## Mo₃Si (space group Pm3̄n), interstitial O, another low-lying interstitial site, oxygen adjacent to 1 silicon and 3 molybdenum atoms, 1.25 Å from the nearest silicon position in the perfect crystal
r²SCAN results
shortest O-Si interatomic distance: 1.66 Å
shortest O-Mo interatomic distance: 2.07 Å

## O interstitial at the 61.9° Σ17 (1 5̄ 5)/(7̄ 1̄ 1) asymmetric GB of CaF2-type CoSi₂, position 11 in the MLIP stability order of 77 sites (most stable = 1), coverage of 0.99 solute atoms per nm²
r²SCAN results
remark: may depend on the cell's size
nearest-neighbor O-Si distance (shortest): 1.64 Å
O solute Voronoi volume: 12.5 Å3

## TiSi2 (space group Cmcm), interstitial O, most stable site, O next to 2 Si and 2 Ti
r²SCAN results
shortest O-Si interatomic distance: 1.70 Å
shortest O-Ti interatomic distance: 2.09 Å
O offset from the nearest ideal Si position: 1.50 Å